vacant O site near the boundary between non-crystalline Al2O3 and non-crystalline InGaZn4O7, d_int = 0.2 Å (in a-Al2O3, from interface #1) by r2SCAN (remark: one site in one model; shallow levels aren't counted; a nearby site is lower; a lower state of another sort isn't counted; a lower structure may be missing) => equilibrium charge state over the entire bandgap of amorphous InGaZn4O7 2 e
hydrogen interstitial near the heterointerface of an amorphous HfO2 film on amorphous InGaZn4O7, distance to interface 2 = 1.6 Å, in a-InGaZn4O7, CN(O) = 1 at q = +1, CN(Hf) = 1 and CN(Zn) = 2 at q = -1 by HSE06 (remark: one site in one model; shallow levels aren't counted) => equilibrium charge state over the entire bandgap of amorphous InGaZn4O7 1 e